Simulation summary

HSE06 run on MoSi2-type OsAl₂ finished: lattice parameter c = 8.286 Å; vs observed: a = 3.162, c = 8.302 Å (MoSi2 type)